First-principles data

At the HSE06 level, a neutral S vacancy (next to 3 Mg and 3 Y) in MgY2S3 [P-3m1] (24-atom cell, from the pure elements) (remark: doubtful: it includes the strain energy of another functional's geometry) shows a defect formation enthalpy ΔHf of 4.40 eV. According to PBEsol, a neutral P-on-Ga antisite in GaAl3P2As2 [Amm2] (32-atom cell, from the pure elements) has a defect formation enthalpy ΔHf of 2.38 eV. At the PBEsol level, the neutral As vacancy (4-fold site) in Cd2Mg2KAs3 [R-3m, No. 166] (32-atom cell, chemical potentials of the pure elements) shows a defect formation enthalpy ΔHf of 2.05 eV. At the r²SCAN level, a neutral Rb vacancy (7-fold site) in Rb2FeI4 [P21] (28-atom cell, from the pure elements) shows a defect formation enthalpy ΔHf of 3.09 eV. According to r²SCAN, neutral antisite Mn on the Ni sublattice (site 3 of 3) in Ni5Fe3Mn2 [P2/m, No. 10] (30-atom cell, chemical potentials of the pure elements) (remark: doubtful: it includes the strain energy of another functional's geometry) has a defect formation enthalpy ΔHf of 1.59 eV. At the LAK level, the neutral Al vacancy (site 3 of 3) in ordered Ga0.25Al0.75As0.5Sb0.5 [R3m, No. 160] (32-atom cell, chemical potentials of the pure elements) (remark: doubtful: it includes the strain energy of another functional's geometry) shows a defect formation enthalpy ΔHf of 2.49 eV. According to r²SCAN, neutral interstitial C in Zr4N3 [I4/mmm, No. 139] (35-atom host supercell, N-rich regime) has a defect formation enthalpy ΔHf of -2.80 eV. At the PBEsol level, neutral interstitial C in BiAu3Mg4 [R-3m, No. 166] (32-atom cell, chemical potentials of the pure elements) shows a defect formation enthalpy ΔHf of 2.89 eV. According to vdW-DF-C09, a neutral Mn vacancy in Sc2Mn3Al [R-3m] (24-atom cell, from the pure elements) (remark: doubtful: it includes the strain energy of another functional's geometry) has a defect formation enthalpy ΔHf of 2.42 eV. According to HSE06, the neutral Ti vacancy (site 1 of 4) in Cu2Ru3TaTi4 [Cm, No. 8] (30-atom cell, chemical potentials of the pure elements) (remark: doubtful: it includes the strain energy of another functional's geometry) has a defect formation enthalpy ΔHf of 3.14 eV. At the r²SCAN+rVV10 level, neutral antisite Te on the P sublattice in CoPTe [Pmn21, No. 31] (24-atom cell, chemical potentials of the pure elements) (remark: doubtful: it includes the strain energy of another functional's geometry) shows a defect formation enthalpy ΔHf of 1.04 eV. According to r²SCAN+rVV10, a neutral native La interstitial in La2PoH4 [R-3m, No. 166] (49-atom cell, chemical potentials of the pure elements) has a defect formation enthalpy ΔHf of 4.16 eV. At the PBEsol level, the neutral B vacancy (site 3 of 5) in AlB5P4As2 [P3m1, No. 156] (36-atom cell, chemical potentials of the pure elements) shows a defect formation enthalpy ΔHf of 2.98 eV. According to SCAN+rVV10, the neutral C vacancy (site 2 of 3) in BeB2C2 [Pmmn, No. 59] (40-atom cell, chemical potentials of the pure elements) (remark: doubtful: it includes the strain energy of another functional's geometry) has a defect formation enthalpy ΔHf of 4.99 eV. According to LAK, a neutral Mn-on-Fe antisite in Mn2FeTaO6 [R3] (40-atom cell, from the pure elements) (remark: doubtful: it includes the strain energy of another functional's geometry) has a defect formation enthalpy ΔHf of -0.43 eV. According to HSE06, neutral antisite Au on the Cs sublattice in ordered Cs0.5K1.5AuSb [Pm, No. 6] (32-atom cell, chemical potentials of the pure elements) (remark: doubtful: it includes the strain energy of another functional's geometry) has a defect formation enthalpy ΔHf of 0.94 eV.